Calculated properties

## polar orthorhombic (Pca21) ZrO2 with Al on 6.25% of the cation sites and F on 3.12% of the anion sites, stress-free, one quasi-random Zr30Al2O62F2 cell, uniform polarization reversal with the polar and spacer layers swapping roles
HSE06 on r2SCAN+rVV10 geometries results
remark: not checked against measurements
activation barrier for ferroelectric switching: 39.6 meV per formula unit

## 4H-SiC, substitutional Te impurity at the C site, site 2a, first shell 4 × Si at 1.89 Å on average, μi = μi(elemental)
rev-vdW-DF2 with HSE06 band edges results
remark: a lower state may be missing; not converged with the cell's size; not checked against measurements
formation energy (EF = Eg/2): 6.89 eV
favoured charge state with the Fermi energy at the middle of the band gap: 2 e